DFT results

crystal, symmetry, system, theory, remark, result
La-doped HfO2/SiO2/Si(001), -, O atom (bonded to 2 Si at 1.64 to 1.65 Å with an angle of 141°; 2.0 Å from the defect's centre; at the Si/SiO2 interface at the channel's lower face) at a Si dangling bond (backed by two Si and one O) with added F (charge 0; 0.2 Å into the amorphous SiO2 from the Si/SiO2 interface at the channel's lower face) in a stack, PBEsol ΔSCF on HSE06 geometries, atoms' shifts narrowly missed their lab check; one small model of the interface, O 1s chemical shift relative to the same atom in the absence of the defect 0.14 eV; contribution of initial-state effects to the oxygen 1s XPS shift compared with the same atom without the defect 0.11 eV; final-state relaxation contribution to the O 1s BE shift vs. the same atom with no defect 0.03 eV
amorphous In-Ga-Zn oxide (In:Ga:Zn = 1:3:2), -, "Ga atom (bonded to 4 O; 2.60 Å from the defect) at an O vacancy (charge +2; the missing O was bonded to 2 Ga and 1 Zn; nearest metals Ga at 1.9 Å, Zn at 2.6 Å, Ga at 2.6 Å, Ga at 3.3 Å and Zn at 3.4 Å)", HSE06 on r2SCAN geometries, such values missed their lab check; a learned potential made the glass, ⁷¹Ga NMR quadrupolar coupling parameter C_Q 38.8 MHz
Ru2Si, Pnma, "freestanding 0.2 nm (010) film, 1 atomic layer", PBEsol on rescaled r2SCAN geometries, -, density of states at the Fermi level 1.07 states/(eV atom)
CHCCHCC* dissociation to CHCC* and CHC* on Al–Ir-terminated IrAl(110) with an adlayer of 15.6 Al atoms nm⁻², -, 1.02 nm² cell, optB88-vdW//rev-vdW-DF2, "the same calculation in rev-vdW-DF2 missed its lab check on clean surfaces' barriers; the surface itself rearranges; the barrier may be too high, as the path starts above the reactants' lowest state", "E_TS − E_IS, with the adsorbed reactant as initial state 1.64 eV"
hexagonal 2H-MoSe2 (P63/mmc) with Se sites 1% occupied by Sb (3.2×10²⁰ dopants/cm³), -, "bulk layered crystal, periodic array of neutral dopants, at the undoped r2SCAN+rVV10 lattice", r2SCAN on r2SCAN+rVV10 geometries, not checked against measurements, "SOC-induced change in E_VBM − E_F (undoped host, rigid-band approximation, same hole concentration) 0.001 eV"
aqueous cleavage of the Ti-N bond of Ti(OOH)(OH)2-NHTi(OH)3 (a cluster model of titanium nitride in peroxide) by HO2⁻ (keeping its O-O bond), -, "3 further explicit waters, etchant at 1 mol/L, a path on which the metal first binds the new group", ωB97M-V/SMD//B3LYP-D4, "this method missed its lab check; includes the metal's uptake of water; the metal may hold too few waters; forms with a further bridge, which can be much lower, were left out", "free energy of the pre-reaction complex with respect to the isolated reactants at 25 °C -46.9 kJ/mol; ΔG for forming the first intermediate, with the bond unbroken and a new non-water ligand on the metal, from the separate reactants at 25 °C -44.3 kJ/mol; TS2 free energy referenced to the free reactants (H-transfer step, T = 25 °C) -33.5 kJ/mol; ΔG of the second intermediate vs. separated reactants (bond intact, new ligand other than H2O on the metal, 25 °C) -70.4 kJ/mol; ΔG(TS3, H transfer) vs. separated reactants at 25 °C -66.8 kJ/mol"
"hydroxylated α-Al2O3(0001), with 15.3 bridging OH per nm²", -, "band of the symmetric Mo-F stretch of F bonded to Mo (one mode per cell) at the reacting site before the step O-H* + (O)2MoF4* → (O)3MoF3* + HF (earlier: MoF6 binds at O-H and loses F as HF, then the grafted group loses F as HF to another O-H), 1.4 nm² cell", r2SCAN+rVV10, "not checked against measurements; less sure, as it couples to atoms that were held", surface-normal component of the infrared intensity per cell 41 km/mol
amorphous indium zinc oxide with an atomic In:Zn ratio of 5:1, -, "O atom (bonded to 4 In; 3.04 Å from the defect) at an O vacancy holding two H (charge +2; as one H on metal and a hydroxyl; the missing O was bonded to 2 In and 1 Zn; nearest metals Zn at 1.8 Å, In at 2.2 Å, In at 2.5 Å, In at 3.4 Å and In at 3.4 Å)", HSE06 on r2SCAN geometries, such values missed their lab check; a learned potential made the glass, ¹⁷O NMR quadrupolar coupling parameter C_Q 2.13 MHz
cubic ZnS (F-43m) doped with Al on 1.56% of the Zn sites (4.0×10²⁰ cm⁻³), -, "periodic array of neutral dopants, at the undoped r2SCAN lattice", r²SCAN, not checked against measurements, change in the Fermi level's height above the CBM on including SOC (rigid bands of the undoped host filled with as many electrons) 0.000 eV
tantalum metal, Im-3m, "vacancy-trapped boron, B next to 9 Ta", r²SCAN, -, shortest boron-tantalum distance 2.51 angstrom; B–vacancy distance (vacancy on the nearest ideal Ta site) 0.62 angstrom
"CdTe:N (F-43m, N_N = 4.5×10²⁰ cm⁻³, 3.12% of Te sites)", -, "periodic array of neutral dopants, at the undoped r2SCAN+rVV10 lattice, no spin-orbit coupling", LAK on r2SCAN geometries, the same calculation in HSE06 missed its lab check, "computed bandgap shift upon doping, measured between the host-like band edges -0.239 eV"
rutile (titania), -, "missing oxygen atom (V_O), charge 0, spin 1, about C1 symmetry, nucleus: O with 3 Ti at 1.87 to 2.00 Å, 9.32 Å from the atom with the most spin", HSE06, "the sign means little, as η is near 1", ¹⁷O quadrupole coupling constant -1.32 MHz; η_EFG 0.97
(0001) surface of α-quartz SiO2 with 9.7 F per nm², -, "etch step (*O)SiF3 + Cl2(g) → *OCl + SiClF3(g) (Cl2 breaking the last Si-O back bond; once the site has reacted with 1 HF), 1.44 nm² cell", transition-state theory on r2SCAN+rVV10, this method missed its lab check on barriers; a lower path may exist, log10 of the reaction rate per free site (s⁻¹) from the gas at 1 Torr and 25 °C -41.3; log10 of the reaction rate per free site (s⁻¹) from the gas at 1 Torr and 250 °C -22.7; log10 of the reaction rate per free site (s⁻¹) from the gas at 1 Torr and 600 °C -12.7; log10 of the rate constant (s⁻¹) from the adsorbed state at 25 °C -35.3; log10 of the rate constant (s⁻¹) from the adsorbed state at 250 °C -15.3; log10 of the rate constant (s⁻¹) from the adsorbed state at 600 °C -4.7
a shorted capacitor of tetragonal (P4mm) BaTiO3 (001) between Cr(001) electrodes, -, "16 cation planes thick, ending in TiO2 below and BaO above, bcc Cr strained to fit the film, abrupt single-domain model, polarized away from the top interface, reached by spontaneous reversal from the opposite polarity, planes counted from the interface that the polarization points away from", r2SCAN+rVV10, not checked against measurements, mean net Bader charge on the cations of cation layer 1 1.45 e; mean net Bader charge on the cations of cation layer 2 2.19 e; mean net Bader charge on the cations of cation layer 3 1.56 e; mean net Bader charge on the cations of cation layer 4 2.24 e; mean net Bader charge on the cations of cation layer 5 1.56 e; mean net Bader charge on the cations of cation layer 6 2.27 e
oxygen vacancy near the a-Al2O3/a-InGaZnO4 interface, -, 0.4 Å into the amorphous Al2O3 from interface 2, HISS, one site in one model; one charge is only metastable; the defect moves or rebonds away from this site; an unsure charge correction; a lower structure may be missing; the same calculation in HSE06 missed its lab check, (+2/+1) charge transition level above the a-InGaZnO4 VBM 6.03 eV
platinum, Fm-3m, "vacancy-trapped iodine, vacancies in equilibrium, under 1 bar of I2, if no compound forms", RPBE on rescaled r2SCAN geometries, "not checked against measurements; run without spin, though r2SCAN would give the crystal moments", log10 of the equilibrium concentration of dissolved I in atoms per host atom at 100 °C -38.3; log10 of the equilibrium concentration of dissolved I in atoms per host atom at 400 °C -23.0; log10 of the equilibrium concentration of dissolved I in atoms per host atom at 800 °C -15.8
CH3OH* dissociation to CH2OH* and H* on Ir(111) with 1.9 preadsorbed methylcyclopentadienyl groups per nm², -, 1.61 nm² cell, harmonic transition-state theory on RPBE//rev-vdW-DF2, any barrier to entering the layer is left out, "log₁₀ of the reaction probability per gas-surface collision at 300 °C, without blocking by the layer -12.7"
YAl3N4, Cm, "barium atom occupying an aluminum lattice site (Ba_Al), an ordered alloy, on the 2a site with 4 N neighbours at a mean 1.96 Å", r²SCAN, -, Bader charge of the Ba atom in charge state -1 1.30 e
reaction Mo((CH3)3CN)Cl2* → Mo((CH3)3CN)Cl* + Cl* on Mo(110), -, -, harmonic transition-state theory on RPBE//rev-vdW-DF2, "no saddle, as the path falls straight to the products", base-10 logarithm of the per-site reverse rate constant in s⁻¹ at 300 °C and unit coverages 6.3
diniobium nitride, P-31m, "vacancy-mediated migration of gallium, on Nb's site, paired with a vacancy of Nb, rich limits set by the pure elements or spontaneous vacancies, ignoring other compounds", RPBE on r2SCAN geometries, the same calculation in r2SCAN missed its lab check; diffusion in real samples may be far faster, Nb-rich activation energy for diffusion via equilibrium vacancies 5.27 eV; N-rich activation energy for diffusion via equilibrium vacancies 4.05 eV
amorphous indium gallium zinc oxide with an atomic ratio of In:Ga:Zn = 1:4:1, -, "Ga atom (bonded to 5 O; 3.96 Å from the defect) at an O vacancy holding one H (charge -1; as H on metal; the missing O was bonded to 1 In, 1 Ga and 2 Zn; nearest metals Zn at 1.9 Å, Zn at 2.0 Å, Ga at 2.2 Å, In at 2.2 Å and Ga at 3.4 Å)", r²SCAN, "not checked against measurements; a learned potential made the glass; metals trap two of the electrons, and in HSE06 such forms are almost never as stable as charge +1; includes a lasting rearrangement of the glass; without the cell's charged background, about 0.2 eV higher per unit of positive charge; with the core hole its sign may differ", "ΔE_B(Ga 1s, initial state) with respect to the pristine-film Ga average 0.04 eV; initial-state Ga 1s core-level binding energy shift relative to the same atom in the defect-free structure -0.09 eV"
clean AlN(000-1)-(2×2) surface with Al adatoms, -, "reaction B(C2H5)3(g) → B(C2H5)2* + C2H5* (dissociative adsorption; B(C2H5)2 goes to the N rest atom and C2H5 to the Al adatom) at an adatom and the nearest rest atom (bare Al and bare N), 1.00 nm² cell", r2SCAN+rVV10, -, Bader partial charge of the reacting nitrogen atom at the transition state -2.43 e; Bader partial charge of the reacting aluminum atom at the transition state 2.38 e; Bader partial charge of the reacting boron atom at the transition state 1.91 e; Bader partial charge of the reacting carbon atom at the transition state -0.70 e
amorphous indium gallium zinc oxide with an atomic ratio of In:Ga:Zn = 10:1:1, -, "In atom (bonded to 5 O at 2.05 to 2.28 Å), defect-free, quenched sample 5", HSE06 on r2SCAN geometries, "such values missed their lab check, which had only other elements; a learned potential made the glass", quadrupole coupling constant C_Q of ¹¹⁵In 167 MHz
wurtzite gallium(III) nitride, P63mc, "fluorine-calcium pair (F_N–Ca_Ga), charge 0, spin 1/2, about C1 symmetry, nucleus: Ca with 1 F at 2.18 Å and 3 N at 2.21 to 2.24 Å, part of the defect, 3.12 Å from the atom with the most spin", DD-PBE0 on HSE06 geometries, this charge is never the stable one, C_Q(⁴³Ca) -1.88 MHz; atomic spin population (Voronoi partitioning) 0.077 electrons
"Ge(100)-(2×1):H,OH with one of each on every dimer and all OH along the same edge of the row", -, "F atom (bonded to Ge of the surface) of reacted XeF2 (split into Xe (with no bond to the surface) and 2 × F (on Ge)), coverage 0.78 per nm²", PBEsol ΔSCF on r2SCAN+rVV10 geometries, "its lab check passed, but had no case like this; other products may be lower", "F 1s core-level binding energy (CLBE, from the surface's pre-adsorption vacuum level, aligned to one measured peak) 689.25 eV"
"Si(111) surface, reconstructed (2×2) with adatoms and rest atoms and initially bare, after adsorbing 3.9 HCl per square nanometre", -, "reaction HCl(g) → HCl(surface, split or whole), 1.53 nm² cell", RPBE//r2SCAN+rVV10, "r2SCAN+rVV10 missed its lab check on metals; a rebuilt layer, which a real surface needn't reach", "average reaction energy from zero to this coverage -2.10 eV; coverage-averaged reaction energy, 2.0 nm⁻² → this coverage -1.74 eV"
adsorbed ruthenocene on an adsorbate-free NiO(100) surface, -, "coverage 0.73 per nm², intact", rev-vdW-DF2//r2SCAN+rVV10, not checked against measurements; no Hubbard U, E_ads (negative for stable adsorption) -0.66 eV
3C-SiC, F-43m, "Ca on C's site, charge +2, Ca relaxed off the site", r²SCAN, -, off-center displacement of Ca 0.98 angstrom
protolytic elimination of HBr from TaBr4I + HI to form TaBr3I2 in the gas phase, -, -, transition-state theory with Eckart tunneling on PW6B95-D3(BJ)//ωB97X-D3(BJ), the same calculation in ωB97M-V missed its lab check on rates, log10 k_HPL at 100 °C (k in cm³/molecule/s) -16.2; log10 k_HPL at 200 °C (k in cm³/molecule/s) -15.7; log10 k_HPL at 300 °C (k in cm³/molecule/s) -15.4; log10 k_HPL at 400 °C (k in cm³/molecule/s) -15.1
Al2SiO5 in non-crystalline form, -, "reaction Al-O + NH3 → Al-NH2 + H-O of one molecule with one Al-O bond, mean over 2 typical bonds", rev-vdW-DF2 on r2SCAN+rVV10 geometries, "barely checked against measurements; a learned potential made the glass; probably about 0.2 eV too low, to judge by coupled cluster on molecules; the search is unsure in glasses with a metal; at some sites the attacked bond doesn't fully break", E(TS) − E(free molecule) − E(empty glass) 2.80 eV
"near-interface Ga dangling bond backed by three N, SiO2 on the polar faces of GaN", -, "0.7 Å into the GaN from interface 1, the Ga face, (0001), of GaN against SiO2, total charge 0, reaction: Ga• + HCl → Ga-Cl + H", HSE06, "one path at one site in one model; the released atom ends up bonded, not free; an end point may not be fully relaxed; more than one step, with one saddle converged; the path dips below its start; not checked against measurements", energy barrier from the initial state to the transition state 0.81 eV
"bare tetragonal SrTiO3(001), TiO2-ended", -, "ordered monolayer of the carboxylic acid C7H6O2 (R-COOH → RCOO* + H*, R = phenyl, H* on a surface anion)", optB88-vdW on rev-vdW-DF2 geometries, "not checked against measurements; a small difference, which magnifies errors", "incremental reaction energy per added molecule (2.20 → 3.30 nm⁻², negative if exothermic) -2.8 eV; incremental reaction energy per added molecule (3.30 → 4.95 nm⁻², negative if exothermic) -1.6 eV"